Formula; Case; Method; Remark; avg. ICOHP (O–Zr back bonds, intact), before modification, surface O binding 1 added H [eV]; Bond-averaged ICOHP for intact back bonds from surface O with 1 added H to neighboring Zr, after modification [eV]
rearranged configuration of clean monoclinic ZrO2(001) after HF adsorption at 11.2 molecules/nm²; 1.07 nm² supercell; r²SCAN+rVV10; "a rebuilt layer, which a real surface needn't reach; from a provisional projection"; -6.62; -4.58